Simulation summary

r2SCAN run on TaWMo2P4 in Amm2, +2% biaxial strain in the (001) plane, other dimensions held finished: electronic density of states near the Fermi level (within about 0.2 eV) = 0.460 states/eV per atom, total energy per atom referenced to zero strain = 20.25 meV/atom, half-trace of the in-plane stress tensor (compression negative) = 10.63 GPa
PBEsol run on AlTaO4 in Pbcn, +0.8% biaxial strain in the (010) plane finished: lowest optical-branch frequency at the BZ center (negative for an imaginary mode) = 83.61 1/cm
MACE-MPA-0 (machine-learned potential) run on InSbSTe2, isolated sheet (remark: without LO-TO splitting) finished: ω_max(Γ) = 208 1/cm
MACE-MPA-0 (machine-learned potential) run on Sr2TiNbO6 in I4/m (remark: without LO-TO splitting) finished: ω_max(Γ) = 704 1/cm
PBEsol run on AuCuSn2 in P-3m1, +2.4% uniaxial strain along [0001] finished: electronic density of states near the Fermi level (within about 0.2 eV) = 0.331 states/eV per atom, average v_F = 11.33 10⁵ m/s, total energy per atom referenced to zero strain = 4.433 meV/atom
PBEsol run on Li6CoCl8 Suzuki phase (remark: doubtful: the average over energy may be far from the value at the Fermi level itself, and can even change the other way) finished: electronic density of states near the Fermi level (within about 0.4 eV) = 0.261 states/eV per atom, spin polarization P close to the Fermi level = -95.32 %
PBEsol run on In3BAs3Bi in Amm2 finished: formation energy per atom = 0.20 eV/atom
PBEsol run on Hf4ZrN5 in R-3m, -1% biaxial strain in the (0001) plane finished: lattice strain Δd/d_0 of the (0001) planes = 0.901 %